Calculated properties

formula  space group  functional  longitudinal speed of sound in a polycrystal [km/s]  transverse speed of sound in a polycrystal [km/s]  elastic Debye temperature [K]
orthorhombic Ca6Pd2SbAu3  No. 71  PBEsol  3.523  1.835  215.2